## clean ruthenium (0001) surface, reaction Ru(C6H6)(chd) → C12H13Ru* + H* (by C-H scission; Ru(C6H6)(chd) = (benzene)(1,3-cyclohexadiene)ruthenium) at a full inhibitor layer of (dimethylamino)trimethylsilane (bound by SiMe3(NMe2) → SiC5H14N* + ½ H2; 1.9 per nm²), less one molecule per cell,, 1.57 nm² cell
r2SCAN+rVV10 results
remark: not checked against measurements
reaction energy to the adsorbed products, relative to the separated reactants: -2.34 eV

## α-cristobalite SiO2(101) with 4.9 single silanols per nm², Hf atom (in C13H17HfO; bonded to O and 10 C, and to O of the surface) of the adsorbed product of the step O-H* + Hf(MeCp)2Me(OMe) → O-Hf(MeCp)2(OMe)* + CH4, coverage 0.61 per nm²
r2SCAN ΔSCF on r2SCAN+rVV10 geometries results
remark: its lab check passed, but had no case like this; its calibration, in a metal, may not carry over; the product may have lower forms; less sure for a transition metal in a compound
Hf 4f7/2 binding energy (referenced to the vacuum level of the adsorbate-free surface, calibrated to one measured line): 21.87 eV

## a-InGaZnO4 (cooling rate 270 K/ps), O atom (neighbours Ga at 1.87 Å (which has 4 O), Ga at 2.09 Å (5 O), Zn at 2.15 Å (4 O), Zn at 2.29 Å (5 O), In at 2.32 Å (6 O)), defect-free, quenched sample 4, rearranged to a lower form, 1 eV broadening, energy scale calibrated to ZnO's measured peak
r2SCAN with half a core hole results
remark: such values missed their lab check; a learned potential made the glass
O K-edge absorption onset at a cross section of 0.25 Mb: 532.32 eV
normalized first moment of the O K-edge XAS spectrum over 528–548 eV: 538.81 eV
O K-edge NEXAFS peak position (1st of 3): 534.8 eV
O K-edge NEXAFS peak energy (2nd peak out of 3): 538.5 eV
O K-edge XANES peak position (peak 3 of 3): 540.7 eV

## encounter complex in the gas-phase addition reaction of WO2Cl2 with NH3 yielding WO(NH2)(OH)Cl2, singlet
r2SCAN-D4//ωB97X-D3(BJ) results
remark: not checked against measurements
relative enthalpy ΔH at 298 K (isolated reactants taken as zero): -80.6 kJ mol⁻¹

## germanium dangling bond back-bonded to three germanium atoms near the interface of GeO2 with Ge(001), 1.5 Å into the Ge from interface 2, total charge +1, reaction: Ge-H + H in a bond of the channel → bare Ge + H2
HISS results
remark: one path at one site in one model; an end point may not be fully relaxed; not checked against measurements
E(initial) w.r.t. isolated neutral DB + gas-phase H2 + hole at E_VBM(Ge): -0.02 eV

## gas-phase ion-pair process e⁻ + Zr(NH2)3 → Zr(NH2)2⁺ + NH2⁻ + e⁻
B2GP-PLYP-D3(BJ)//ωB97X-D3(BJ) results
remark: not checked against measurements
thermochemical reaction threshold ΔE(0 K): 9.83 eV

## GaAs, As vacancy defect (VAs), net spin 0 μB at charge +3 and 1 μB at charge +2
HISS results
remark: one charge is never the lowest (negative U); such barriers missed their lab check, and real ones can be far lower
classical h⁺ capture barrier (CCD curve crossing, q_initial = +2): 0.00 eV
Marcus activation energy for hole capture by the defect in charge state +2: 0.00 eV

## beta-Si3N4 [P63/m, hexagonal], N self-interstitial (N_i), charge -2, spin 1/2, about C1 symmetry, nucleus: N with 3 Si at 1.70 to 1.83 Å, 2.3 Å from the atom with the most spin
r2SCAN on HSE06 geometries results
remark: this charge is never the stable one; in a test radical the isotropic part was over 25% off the all-electron value
isotropic hyperfine parameter A_iso of ¹⁴N: 8.58 MHz
¹⁴N anisotropic hyperfine constant b (A∥ = a + 2b): 5.42 MHz